Calculated properties

HSE06 hybrid DFT run on tetragonal C5 Hf2 Nb1 Ta2 in I4/mmm, No. 139, (001) slab, 11.2 Å film finished: theoretical E_gap = 0.00 eV
optB88-vdW run on monoclinic Ag3 Au4 In2 in C2/m, No. 12 finished: theoretical E_gap = 0.00 eV
HISS run on SrMnZrN3, (110) film, about 9 Å thick (on the ordered crystal's own axes), with Pb for the outermost Sr finished: theoretical E_gap = 1.34 eV
DFT (PBEsol) run on Fr2N2Br in C2/m, (010) surface, 5.0 Å film finished: theoretical E_gap = 0.00 eV
r2SCAN meta-GGA run on orthorhombic Ag2 Ca1 Mg5 in Immm, No. 71, (010) slab, 8.7 Å film finished: theoretical E_gap = 0.00 eV
r2SCAN meta-GGA run on TiW2NbO8 in Cmmm finished: theoretical E_gap = 0.00 eV
HISS run on monoclinic ordered HfSe0.5Te1.5 in Pm, No. 6 (remark: doubtful) finished: theoretical E_gap = 0.36 eV
HISS run on Mg4PdZn2 in R-3m, (0001) surface, 21.6 Å film finished: theoretical E_gap = 0.00 eV
HSE06 hybrid DFT run on monoclinic As3 Cd3 Pb2 Sb3 Sn1 in Cm, No. 8 finished: theoretical E_gap = 0.00 eV
HSE06 hybrid DFT run on tetragonal Al2 O1 Y4 in I4/mmm, No. 139, (100) slab, 11.4 Å film finished: theoretical E_gap = 0.00 eV
HSE06 hybrid DFT run on Ta5Mo3 in P4/mmm, (110) surface, 11.4 Å film finished: theoretical E_gap = 0.00 eV
HSE06 hybrid DFT run on hexagonal Au1 In2 La3 Mg3 in P-62m, No. 189, (10-10) slab, 6.6 Å film finished: theoretical E_gap = 0.00 eV
HISS run on tetragonal Al2 Ba1 Te4 in P4/nbm, No. 125, (101) slab, 10.5 Å film (remark: doubtful: the cells may differ in a second way, such as a distortion that only some of them made, so their differences needn't come from the stated change) finished: theoretical E_gap = 2.64 eV
optB88-vdW run on trigonal Ag1 Bi2 Pt1 in P-3m1, No. 164 finished: theoretical E_gap = 0.00 eV
HSE06 hybrid DFT run on orthorhombic Cd1 Pb2 Se1 Te2 in Imm2, No. 44 finished: theoretical E_gap = 0.19 eV
HSE06 hybrid DFT run on monoclinic As5 B1 Ga2 In2 in Cm, No. 8, (010) slab, 7.9 Å film finished: theoretical E_gap = 1.40 eV